First-principles data

compound & symmetry & system & method & V/N [Å³ per atom] \\
\hline
K2TlVSe4 & I-42m & -2% uniaxial strain along [001] & HSE06 & 30.9 \\
LiTiRhPb & F-43m & - & PET-OMAD-S (machine-learned potential) & 15.8 \\